Computed values

When ordered Sn0.25Ge0.375Si0.375 in P3m1 is calculated with MACE-MPA-0 (machine-learned potential), the lowest zone-center optical phonon frequency (negative if imaginary) is 45.43 cm^-1.